{"formula": "Ba2CoAgN", "sg": "P4/mmm", "xc": "PET-OMat-S (machine-learned potential)", "modulus of rigidity (Hill average) [GPa]": 25.86, "modulus of elasticity (Hill average) [GPa]": 67.31, "elastic stiffness c11 [GPa]": 96.10, "elastic stiffness c12 [GPa]": 22.31, "elastic stiffness c13 [GPa]": 22.64, "elastic stiffness c33 [GPa]": 210.4}
{"formula": "K3SeO4F", "sg": "I4/mcm", "xc": "LDA", "calculated energy band gap [eV]": 4.0}
{"formula": "Pd2PtTe3Se3", "sg": "P3m1", "xc": "MACE-MPA-0 (machine-learned potential)", "lowest zone-center optical phonon frequency (negative if imaginary) [cm^-1]": 23.68}
{"formula": "SrC6", "sg": "Pm-3m", "case": "on the lattice of SrB6", "xc": "r²SCAN", "average nearest-neighbor distance [Å]": 1.541, "average distance from the C site to its 5 nearest neighbors [Å]": 1.898}